When one triplet O2 molecule in GeSe2 with an amorphous structure (static geometry at the minimum-energy site of one simulation cell, centre 3.32 Å from the closest atom of the guest-free glass, closest contact O···Ge = 3.33 Å) is calculated with r2SCAN+rVV10 (remark: a learned potential made the glass; the search can miss sites where the gas takes an electron or reacts), the guest harm. vib. freq. (highest, glass fixed) is 1580 cm^-1, the 2nd highest harmonic frequency of the guest (host atoms fixed) is 90 cm^-1, the 3rd highest harmonic frequency of the guest (host atoms fixed) is 90 cm^-1, the 4th largest harmonic wavenumber of the guest species with the host immobilized is 70 cm^-1, the 5th largest harmonic wavenumber of the guest species with the host immobilized is 70 cm^-1 and the 6th largest harmonic wavenumber of the guest species with the host immobilized is 40 cm^-1.
We ran r2SCAN+rVV10 on pyridine on clean Ru(10-10) (adsorbed as the whole molecule, 1.09 per square nanometre) and found that its Bader charge on the adsorbate (net, positive for electron loss) is -0.81 e and its adsorbate-induced work function change is -0.75 eV.
We ran HSE06 on r2SCAN geometries on Bi on As's site at the perfect screw dislocation in gallium(III) arsenide (#216) (Burgers vector 1/2⟨110⟩, line along ⟨110⟩, core structure: glide set, reconstructed with a double period, one defect per 16.0 Å of line) (remark: the same calculation in r2SCAN missed its lab check in Si) and found that its binding energy to the dislocation in charge state 0 (positive = attractive) is 0.51 eV.
When nitrogen vacancy near the Al2O3/Al0.25Ga0.75N(0001) interface (0.9 Å into Al0.25Ga0.75N from interface 2, N-polarity (000-1) face of Al0.25Ga0.75N touching Al2O3, 1 bonds to Al and 3 to Ga) is calculated with DFT-HSE06 (remark: one site in one model; the defect moves or rebonds away from this site; includes a wider rearrangement of the stack; not converged with the cell's size; this method missed its lab check; includes rebonding), the configuration coordinate displacement ΔQ for the +3/+1 transition is 19.5 amu^½ Å.